| Crystal | Space group | System | Functional | Remark | Substitution energy [eV] |
|---|---|---|---|---|---|
| stannite CZGeSe | I-42m | Ta-on-Cu substitution (Ta$_{\mathrm{Cu}}$), site fraction 1/8 | vdW-DF3-opt2 | doubtful: it includes the strain energy of another functional's geometry | 1.33 |
| rock-salt MnN | Fm-3m | Nb substituting for Mn, 1 in 16 | PBEsol | not the ground state | -1.71 |
| La$_{8}$PtAs$_{3}$Te$_{4}$ | R-3m | Br-on-Te substitution (Br$_{\mathrm{Te}}$) (site 1 of 2), site fraction 1/8 | PBEsol | - | 0.05 |
| Sc2SbO2 | I4/mmm | Bi substituting for Sb, 1 in 5 | LDA | doubtful: it includes the strain energy of another functional's geometry | 0.11 |
| A15 triniobium germanide | - | Sc-on-Ge substitution (Sc$_{\mathrm{Ge}}$), site fraction 1/8 | PBEsol | - | 1.56 |
| A15 Nb3Sn | Pm-3n | Ga substituting for Sn, 1 in 8 | PET-OMat-S (machine-learned potential) | - | 0.11 |
| Nb2W2S5Se3 | P1 | As substituting for Se (site 3 of 3), 1 in 6 | rMS-RPBEl | doubtful: it includes the strain energy of another functional's geometry | 1.47 |
| LiMnPO$_{5}$ | P-1 | N-on-P substitution (N$_{\mathrm{P}}$), site fraction 1/4 | r2SCAN | - | 10.21 |
| gallium monosulfide | R-3m | Bi-on-S substitution (Bi$_{\mathrm{S}}$), site fraction 1/26 | r²SCAN+D3(BJ)-ATM | - | 3.10 |
| CaMgP | I4/mmm | Pb-on-Mg substitution (Pb$_{\mathrm{Mg}}$), site fraction 1/10 | LDA | doubtful: it includes the strain energy of another functional's geometry | 1.26 |
| ditin trisulfide | - | Sb-on-S substitution (Sb$_{\mathrm{S}}$) (2-fold site) in a sheet, site fraction 1/18 | PBEsol | - | 1.41 |
| Rh3NiAl4 | P4/mmm | Co substituting for Rh (14-fold site), 1 in 12 | PBEsol | - | 1.07 |
| ZrRhSn | P-62c | Pb-on-Sn substitution (Pb$_{\mathrm{Sn}}$), site fraction 1/12 | SevenNet-0 (machine-learned potential) | - | 0.96 |
| WV2O6 | P42/mnm | Sc substituting for W, 1 in 4 | r²SCAN+rVV10 | - | -3.60 |
| Ba$_{2}$Au$_{3}$Ga$_{4}$Ge | C222 | Si-on-Ga substitution (Si$_{\mathrm{Ga}}$) (site 2 of 3), site fraction 1/12 | SevenNet-0 (machine-learned potential) | - | 0.29 |
| FeB-type zirconium monogermanide | - | Sb-on-Ge substitution (Sb$_{\mathrm{Ge}}$), site fraction 1/16 | r²SCAN+SOC | doubtful: it includes the strain energy of another functional's geometry | 1.06 |